Computed values

Compound & Symmetry & Case & Functional & Remark & Result \\
\hline
(110)-oriented tetragonal Ti$_2$MoFe surface & P4/mmm, tetragonal & 8.5 Å thick film & hybrid DFT (HSE06) & - & average DOS within approximately ±0.2 eV of the Fermi level 0.832 states/eV per atom \\
(110)-oriented tetragonal CrIr$_2$Zn surface & P4/mmm, tetragonal & 3.8 Å thick film & hybrid DFT (HSE06) & - & average DOS within approximately ±0.2 eV of the Fermi level 0.850 states/eV per atom \\
Nb2GaC & R-3m & (11-20) surface, 7.8 Å film & DFT (r2SCAN) & - & average DOS within approximately ±0.2 eV of the Fermi level 0.620 states/eV per atom \\
(10-10)-oriented hexagonal ScOsGe surface & P-62m, hexagonal & 18.0 Å thick film & r²SCAN+SOC & - & average DOS within approximately ±0.2 eV of the Fermi level 0.334 states/eV per atom \\
(11-20)-oriented hexagonal LaZnSi surface & P6$_3$/mmc, hexagonal & 4.2 Å thick film & hybrid DFT (HSE06) & - & average DOS within approximately ±0.2 eV of the Fermi level 0.802 states/eV per atom \\
(110)-oriented tetragonal ordered Hf$_{0.5}$Zr$_{1.5}$Au surface & P4mm, tetragonal & 4.6 Å thick film & DFT (r2SCAN) & - & average DOS within approximately ±0.2 eV of the Fermi level 1.303 states/eV per atom \\
AuY5Te4 & - & (001) slab, with a thickness of about 9 Å, orientation given in the ordered crystal's own axes & DFT (PBEsol) & - & average DOS within approximately ±0.2 eV of the Fermi level 0.699 states/eV per atom \\
(010)-oriented orthorhombic Sc$_3$P$_2$ surface & Pnma, orthorhombic & 7.5 Å thick film & DFT (r2SCAN) & - & average DOS within approximately ±0.2 eV of the Fermi level 0.749 states/eV per atom \\
(100)-oriented tetragonal SrMg$_2$PtSi surface & I4mm, tetragonal & 6.6 Å thick film & hybrid DFT (HSE06) & - & average DOS within approximately ±0.2 eV of the Fermi level 0.444 states/eV per atom \\
(11-20)-oriented hexagonal MnIr$_3$ surface & P-6m2, hexagonal & 8.0 Å thick film & DFT-LDA & doubtful & average DOS within approximately ±0.2 eV of the Fermi level 1.154 states/eV per atom; spin polarisation near the Fermi level 11.24 %; largest on-site spin moment 3.448 μ_B \\
(110)-oriented tetragonal MnFe$_4$Ni$_5$ surface & P4/m, tetragonal & 3.9 Å thick film & DFT (PBEsol) & - & average DOS within approximately ±0.2 eV of the Fermi level 1.157 states/eV per atom; spin polarisation near the Fermi level -52.35 %; largest on-site spin moment 3.176 μ_B \\
(11-20)-oriented rhombohedral VMo$_2$C$_2$ surface & R-3m, rhombohedral & 7.4 Å thick film & r²SCAN+SOC & - & average DOS within approximately ±0.2 eV of the Fermi level 0.684 states/eV per atom \\
(100)-oriented tetragonal HfRuNiSi$_2$ surface & I-4m2, tetragonal & 5.7 Å thick film & DFT-LDA & - & average DOS within approximately ±0.2 eV of the Fermi level 0.775 states/eV per atom \\
(11-20)-oriented rhombohedral Ba$_2$PtSi surface & R3m, rhombohedral & 4.3 Å thick film & hybrid DFT (HSE06) & doubtful & average DOS within approximately ±0.2 eV of the Fermi level 0.657 states/eV per atom \\
(100)-oriented tetragonal SrRh$_2$Sn$_2$ surface & P4/nmm, tetragonal & 4.5 Å thick film & hybrid DFT (HSE06) & - & average DOS within approximately ±0.2 eV of the Fermi level 0.361 states/eV per atom \\
(001)-oriented rock-salt InSe surface & - & 17.4 Å thick film & vdW-DF-cx & - & average DOS within approximately ±0.2 eV of the Fermi level 0.440 states/eV per atom \\
rhombohedral Fe$_2$Co$_3$Ni$_2$ & R3m, rhombohedral & - & DFT (r2SCAN) & - & average DOS within approximately ±0.2 eV of the Fermi level 0.770 states/eV per atom; spin polarisation near the Fermi level -66.32 %; largest on-site spin moment 2.891 μ_B \\
(101)-oriented tetragonal Ca$_5$Pd$_4$Au surface & P4/mmm, tetragonal & 13.7 Å thick film & DFT (PBEsol) & - & average DOS within approximately ±0.2 eV of the Fermi level 0.477 states/eV per atom \\
Co3Zn & R-3m & - & DFT (r2SCAN) & - & average DOS within approximately ±0.2 eV of the Fermi level 0.579 states/eV per atom; avg. Fermi velocity v$_F$ 4.279 10⁵ m/s; spin polarisation near the Fermi level -52.83 %; G$_{VRH}$ 80.89 GPa; E$_{VRH}$ 211.2 GPa; elastic tensor component C$_{11}$ 340.5 GPa \\
tetragonal Sc$_4$FeCo$_3$ & I4/mmm, tetragonal & - & HISS & - & average DOS within approximately ±0.2 eV of the Fermi level 0.271 states/eV per atom \\
Sc6Al2O & Fm-3m & (111) surface, 10.1 Å film & r²SCAN+rVV10 & - & average DOS within approximately ±0.2 eV of the Fermi level 1.177 states/eV per atom \\
(010)-oriented orthorhombic Au$_3$In$_4$Sb$_2$ surface & Immm, orthorhombic & 4.7 Å thick film & hybrid DFT (HSE06) & doubtful & average DOS within approximately ±0.2 eV of the Fermi level 0.262 states/eV per atom \\
RuSnSe & - & (010) film, slab thickness of about 9 Å, indexed in the ordered cell, Se atoms nearest the surface replaced with S & MS1 & - & average DOS within approximately ±0.2 eV of the Fermi level 0.562 states/eV per atom \\
(001)-oriented monoclinic TaW$_2$Mo$_8$ surface & C2/m, monoclinic & 17.8 Å thick film & r²SCAN+SOC & - & average DOS within approximately ±0.2 eV of the Fermi level 0.602 states/eV per atom \\